First-principles data

At the DFT (r2SCAN) level, an O atom (bonded to 2 In and 1 Ga; 3.45 Å from the defect) at interstitial H (charge -1; as H on metal; nearest metals Zn at 1.8 Å, In at 1.9 Å, Zn at 2.7 Å, Ga at 2.7 Å and In at 2.8 Å) in low-density amorphous InGaZnO₄ (5.24 g/cm³) (remark: not checked against measurements; a learned potential made the glass; usually not the lowest form at this charge; includes a lasting rearrangement of the glass; without the cell's charged background, about 0.2 eV higher per unit of positive charge; with the core hole its sign may differ) shows an initial-state O 1s binding-energy shift (relative to its element's mean in the defect-free film) of 0.04 eV and an initial-state O 1s binding-energy shift (relative to the same atom without the defect) of 0.01 eV.
According to DFT (r2SCAN), an O atom (neighbours Ga at 1.91 Å (which has 5 O), Zn at 2.08 Å (4 O), In at 2.16 Å (6 O), In at 2.17 Å (6 O)) in amorphous mixed oxide of indium, gallium and zinc in the atomic proportions 2:2:1 (undefected host, quenched structure no. 7) (remark: not checked against measurements; a learned potential made the glass) has an initial-state O 1s binding-energy shift (relative to its element's mean in the defect-free film) of -0.04 eV.
According to DFT (r2SCAN), an O atom (bonded to 3 In and 1 Zn; 3.20 Å from the defect) at interstitial H (charge +1; as a hydroxyl; nearest metals Ga at 2.3 Å, Zn at 2.5 Å, In at 2.7 Å, Ga at 2.7 Å and Zn at 2.8 Å) in amorphous mixed oxide of indium, gallium and zinc in the atomic proportions 2:1:1 (remark: not checked against measurements; a learned potential made the glass; without the cell's charged background, about 0.2 eV higher per unit of positive charge; with the core hole its sign may differ) has an initial-state O 1s binding-energy shift (relative to its element's mean in the defect-free film) of 0.22 eV and an initial-state O 1s binding-energy shift (relative to the same atom without the defect) of 0.12 eV.
At the DFT (r2SCAN) level, an O atom (bonded to 2 In and 1 Zn; 3.35 Å from the defect) at interstitial H (charge -1; as H on metal; nearest metals Zn at 1.7 Å, Zn at 1.7 Å, In at 2.7 Å, In at 3.2 Å and Zn at 3.4 Å) in amorphous mixed oxide of indium, gallium and zinc in the atomic proportions 2:1:2 (remark: not checked against measurements; a learned potential made the glass; usually not the lowest form at this charge; without the cell's charged background, about 0.2 eV higher per unit of positive charge; with the core hole its sign may differ) shows an initial-state O 1s binding-energy shift (relative to its element's mean in the defect-free film) of -0.59 eV and an initial-state O 1s binding-energy shift (relative to the same atom without the defect) of -0.36 eV.
At the DFT (r2SCAN) level, an O atom (bonded to 1 In and 3 Zn; 2.64 Å from the defect) at an O vacancy holding two H (charge +2; as one H on metal and a hydroxyl; the missing O was bonded to 2 In and 2 Zn; nearest metals In at 2.0 Å, Zn at 2.5 Å, In at 2.8 Å, Zn at 3.1 Å and Zn at 3.5 Å) in amorphous mixed oxide of indium, gallium and zinc in the atomic proportions 1:1:2 (remark: not checked against measurements; a learned potential made the glass; without the cell's charged background, about 0.2 eV higher per unit of positive charge; with the core hole its sign may differ) shows an initial-state O 1s binding-energy shift (relative to its element's mean in the defect-free film) of 0.55 eV and an initial-state O 1s binding-energy shift (relative to the same atom without the defect) of 0.11 eV.
At the DFT (r2SCAN) level, an O atom (bonded to 1 In and 2 Zn; to 1 In and 3 Zn without the defect; 3.83 Å from the defect) at interstitial H (charge +1; as a hydroxyl; nearest metals In at 2.3 Å, Zn at 2.5 Å, In at 2.6 Å, Zn at 3.0 Å and In at 3.1 Å) in amorphous mixed oxide of indium, gallium and zinc in the atomic proportions 2:1:3 (remark: not checked against measurements; a learned potential made the glass; without the cell's charged background, about 0.2 eV higher per unit of positive charge; with the core hole its sign may differ) shows an initial-state O 1s binding-energy shift (relative to its element's mean in the defect-free film) of -0.73 eV and an initial-state O 1s binding-energy shift (relative to the same atom without the defect) of 0.28 eV.
According to DFT (r2SCAN), an O atom (bonded to 1 In and 2 Ga; to 1 In and 3 Ga without the defect; 2.02 Å from the defect) at an O vacancy (charge +2; the missing O was bonded to 1 In and 2 Ga; nearest metals Ga at 1.9 Å, In at 2.5 Å, Ga at 2.7 Å, In at 3.4 Å and Ga at 3.5 Å) in amorphous In-Ga oxide (In:Ga = 1:1) (remark: not checked against measurements; a learned potential made the glass; includes a lasting rearrangement of the glass; without the cell's charged background, about 0.2 eV higher per unit of positive charge; with the core hole its sign may differ) has an initial-state O 1s binding-energy shift (relative to its element's mean in the defect-free film) of -0.13 eV and an initial-state O 1s binding-energy shift (relative to the same atom without the defect) of -0.41 eV.
According to DFT (r2SCAN), an O atom (bonded to 1 In and 3 Zn; 3.31 Å from the defect) at an O vacancy holding one H (charge -1; as H on metal; the missing O was bonded to 2 In, 1 Ga and 1 Zn; nearest metals In at 2.0 Å, Zn at 2.0 Å, Ga at 2.5 Å, In at 2.6 Å and Zn at 3.1 Å) in amorphous In-Ga-Zn oxide (In:Ga:Zn = 1:3:6) (remark: not checked against measurements; a learned potential made the glass; the structure isn't a minimum in HSE06; metals trap two of the electrons, and in HSE06 such forms are almost never as stable as charge +1; includes a lasting rearrangement of the glass; without the cell's charged background, about 0.2 eV higher per unit of positive charge; with the core hole its sign may differ) has an initial-state O 1s binding-energy shift (relative to its element's mean in the defect-free film) of -0.08 eV and an initial-state O 1s binding-energy shift (relative to the same atom without the defect) of 0.10 eV.